Computed values

| compound | symmetry | system | theory | remark | result |
|---|---|---|---|---|---|
| GaN | - | H migration by the interstitial mechanism, wurtzite, charge +1 | DFT-HSE06 | this method missed its lab check | migration barrier (within the (0 0 1) plane) 1.06 eV |
| Cu3TaTe4 | P-43m | Ta on Cu's site | DFT-HSE06 | - | transition level above valence band (+1/0) 0.63 eV; transition level below conduction band (+1/0) 1.09 eV; transition level above valence band (0/-1) 1.46 eV; transition level below conduction band (0/-1) 0.26 eV |
| CrB-type LaGa | - | (110)-oriented surface, La-terminated, with Ga beneath | DFT-r2SCAN | - | work function 2.21 eV |
| 15R-ZnS | R3m | Ho on Zn's site, site 3a at 0 0 0.4, in the growth that favours it most | r2SCAN with HSE06 band edges | - | formation energy with Fermi level at valence band top (charge +1) -0.64 eV; formation energy with Fermi level at valence band top (charge 0) 2.74 eV; formation energy with Fermi level at valence band top (charge -1) 6.14 eV; formation energy with Fermi level at valence band top (charge -2) 10.56 eV |
| La2TiO5 | Pnma | erbium incorporated on the lanthanum sublattice (ErLa), Wyckoff position 4c at (0.1, 0.25, 0.22), growth conditions giving the defect its lowest formation energy | r2SCAN with HSE06 band edges | further charges may be stable | formation energy with Fermi level in mid gap 0.40 eV |
| RbGaCr2O8 | C2/m | fluorine incorporated on the oxygen sublattice (FO), 4i Wyckoff site with reduced coordinates (0.32, 0, 0.88) | r2SCAN with HSE06 band edges | further charges may be stable | zero phonon line (hole capture at charge 0) 2.27 eV; relaxation energy (hole capture at charge 0) 0.90 eV; mean phonon energy (hole capture at charge 0) 79 meV; lower bound on the Huang Rhys factor (hole capture at charge 0) 11.5; classical barrier to nonradiative capture (hole capture at charge 0) 0.52 eV; emission peak if radiative (hole capture at charge 0) 1.37 eV |
| rutile GeO2 | - | interstitial nitrogen (N(i)) diffusion, -1 charge state | DFT-r2SCAN | - | migration barrier (in all three dimensions) 2.11 eV |
| YF3 | P63/m | Tm on Y's site, in the growth that favours it most | r2SCAN with HSE06 band edges | - | formation energy with Fermi level at valence band top (charge 0) 0.20 eV |
| AgCd2GaTe4 | I-42m | (110)-oriented surface, AgGaTe2-terminated, with Te beneath, from the bulk band edges | r2SCAN+rVV10 | - | ionization potential 5.32 eV |
| Hf5Te4 | I4/m | neutral hafnium monovacancy (VHf), 8h site at (0.31, 0.37, 0), Hf-rich conditions | DFT-r2SCAN | - | unrelaxed formation energy 1.22 eV |
| CdSnAsP | I212121 | (001) surface, ending in half a plane of As over Sn, from the bulk band edges | r2SCAN+rVV10 | - | ionization potential 5.16 eV |
| HgCd3Cl8 | R-3m | lanthanum incorporated on the mercury sublattice (LaHg) | r2SCAN+rVV10 with HSE06 band edges | - | unpaired electrons (charge +1) 0.00; unpaired electrons (charge 0) 1; unpaired electrons (charge -1) 0.00 |
| Hf3SnO8 | P2 | self-trapped hole | DFT-r2SCAN | - | trapping energy 0.74 eV; level above valence band 1.98 eV; distortion energy 1.24 eV; hopping barrier 0.39 eV |
| Y6AsO12 | R-3 | (21-31) surface, ending in O over O and 2 O | DFT-r2SCAN | - | surface energy 0.78 J/m² |
| La2Si3O9 | C2/m | (001)-oriented surface, terminated by half a plane of O, with 2 O and Si beneath | DFT-r2SCAN | - | computed gap at face 4.53 eV |
| Ca2MgO3 | P-3m1 | native magnesium interstitial (Mg(i)), in the growth limit that most favours this defect | r2SCAN with HSE06 band edges | further charges may be stable | formation energy with Fermi level at valence band top (charge +2) -3.73 eV |